Simulation summary

When Hf(CH3O)(MeCp)(CH3) adsorbed on Si-terminated HfSi(210) (axes b < c < a) is calculated with rev-vdW-DF2, the Hf–O bond distance in the adsorbate is 2.09 Å and the C–O bond distance in the adsorbate is 1.43 Å.
We ran r2SCAN on Rh on Ru's site in RuAl [Pm-3m] and found that its QTAIM atomic charge q(Rh) is -2.02 e, its μ(Rh) is 0 μ_B, its minimum Rh-Al distance is 2.59 Å and its minimum Rh-Ru distance is 2.98 Å.